DFT results

Formula  Space group  Case  Method  Remark  Result
gallium(III) nitride  -  (Mg_Ga + Zn_Ga) complex, spin state with total moment 2 μB for defect charge 0 and 1 μB for defect charge -1  HISS  from an extrapolated curve; such barriers missed their lab check, and real ones can be far lower  ΔEb for electron capture, q = 0 (classical, from potential energy curves along the configuration coordinate) 1.88 eV; classical hole-capture energy barrier from the crossing of the configuration-coordinate curves, initial charge -1 0.02 eV; Marcus hole-capture barrier, q = -1 0.04 eV
zinc(II) selenide  -  point defect As_Se, spin state with total moment 0 μB for defect charge +1 and 1 μB for defect charge 0  HISS  a lower electronic state was found; one vibration describes it poorly; such barriers missed their lab check, and real ones can be far lower  ΔEb for electron capture, q = +1 (classical, from potential energy curves along the configuration coordinate) 0.00 eV; classical hole-capture energy barrier from the crossing of the configuration-coordinate curves, initial charge 0 0.17 eV
rutile stannic oxide  P4_2/mnm, no. 136  point defect Sc_Sn, spin state with total moment 1 μB for defect charge 0 and 0 μB for defect charge -1  DFT (r2SCAN)  depends on the cell's size; from an extrapolated curve; such barriers missed their lab check, and real ones can be far lower  ΔEb for electron capture, q = 0 (classical, from potential energy curves along the configuration coordinate) 1.21 eV
beta-gallia  C2/m, no. 12  (Ti_Ga + H_i) complex, Ga site surrounded by 6 O atoms averaging 2.00 Å away, m_tot(q = +2) = 0 μB, m_tot(q = +1) = 1 μB, q = +1 not in its ground-state configuration  hybrid DFT (HSE06)  the pair isn't bound at some charges; the host also self-traps holes; such barriers missed their lab check, and real ones can be far lower  classical hole-capture energy barrier from the crossing of the configuration-coordinate curves, initial charge +1 1.19 eV; Marcus hole-capture barrier, q = +1 1.04 eV
β-trisilicon tetranitride  -  (O_N + Vac_N) complex, N sites: CN = 3 to Si, d_avg = 1.73 Å, and CN = 3 to Si, d_avg = 1.74 Å, M = 1 μB (q = -1), 0 μB (q = -2)  DFT (r2SCAN)  such barriers missed their lab check, and real ones can be far lower  ΔEb for electron capture, q = -1 (classical, from potential energy curves along the configuration coordinate) 0.13 eV; Marcus barrier for conduction-band electron capture by the -1 charge state 0.06 eV; Marcus hole-capture barrier, q = -2 2.00 eV
Cu2O  Pn-3m  N on O's site, net spin 1 μB at charge 0 and 0 μB at charge -1  HISS  the carrier changes its orbital on the way; from an extrapolated curve; such barriers missed their lab check, and real ones can be far lower  classical hole-capture energy barrier from the crossing of the configuration-coordinate curves, initial charge -1 1.49 eV
baddeleyite (zirconium oxide)  -  point defect Zn_Zr, spin state with total moment 0 μB for defect charge 0 and 1 μB for defect charge -1  DFT (r2SCAN)  one charge is never the lowest (negative U); one vibration describes it poorly; the host also self-traps holes; from an extrapolated curve; such barriers missed their lab check, and real ones can be far lower  classical hole-capture energy barrier from the crossing of the configuration-coordinate curves, initial charge -1 0.41 eV; Marcus hole-capture barrier, q = -1 0.47 eV
zinc-blende GaAs  F-43m  Te on As's site next to a vacancy of Ga, net spin 2 μB at charge 0 and 1 μB at charge -1  DD-r2SCAN  from an extrapolated curve; such barriers missed their lab check, and real ones can be far lower  ΔEb for electron capture, q = 0 (classical, from potential energy curves along the configuration coordinate) 0.90 eV; Marcus barrier for conduction-band electron capture by the 0 charge state 1.36 eV; classical hole-capture energy barrier from the crossing of the configuration-coordinate curves, initial charge -1 0.13 eV; Marcus hole-capture barrier, q = -1 0.06 eV
hafnium zirconate  Pc, no. 7  point defect Cr_Hf, spin state with total moment 1 μB for defect charge +1 and 2 μB for defect charge 0  hybrid DFT (HSE06)  the host also self-traps holes; such barriers missed their lab check, and real ones can be far lower  classical hole-capture energy barrier from the crossing of the configuration-coordinate curves, initial charge 0 0.00 eV; Marcus hole-capture barrier, q = 0 0.01 eV
elemental silicon  -  (F_i + O_i) complex, spin state with total moment 0 μB for defect charge +1 and 1 μB for defect charge 0  hybrid DFT (HSE06)  one charge is never the lowest (negative U); such barriers missed their lab check, and real ones can be far lower  classical hole-capture energy barrier from the crossing of the configuration-coordinate curves, initial charge 0 0.41 eV
alpha-aluminium oxide  R-3c, no. 167  (C_Al + Vac_O) complex, net magnetization 0 μB (q = +1), 1 μB (q = 0), metastable geometry for q = 0  DFT (r2SCAN)  one charge is never the lowest (negative U); from an extrapolated curve; such barriers missed their lab check, and real ones can be far lower  ΔEb for electron capture, q = +1 (classical, from potential energy curves along the configuration coordinate) 0.61 eV
hafnon (hafnium orthosilicate)  -  point defect Zn_Hf, spin state with total moment 1 μB for defect charge +1 and 0 μB for defect charge 0  DFT (r2SCAN)  the same atoms are lower as another defect; the spin is unsure; one charge would lose its carrier to a band; such barriers missed their lab check, and real ones can be far lower  classical hole-capture energy barrier from the crossing of the configuration-coordinate curves, initial charge 0 0.15 eV